- MnFeB2 in Amm2, (001) in-plane biaxial strain of +4.5%, no out-of-plane cell relaxation: MACE-MPA-0 (machine-learned potential) (remark: without LO-TO splitting) top optical phonon 623 cm-1
- CaGeTe2 in P4/mmm: LDA (remark: without LO-TO splitting) top optical phonon 213 cm-1